DFT results

Task: estimate the r²SCAN result for Ti on Si's site at the Si core of the Lomer edge dislocation in SiC (F-43m) (Burgers vector 1/2⟨110⟩, line along ⟨110⟩, glide plane (001), core structure: 5/7 ring, one defect per 12.3 Å of line) (remark: the crystal between the cell's cores is strongly sheared).
Answer: d_min(Ti–X) in bulk, X = any neighboring atom, charge state 0 2.00 Å, net charge on the titanium atom from Löwdin population analysis, for the bulk defect with total charge 0 1.16 e and relaxation volume in the bulk, charge state 0 5.3 Å^3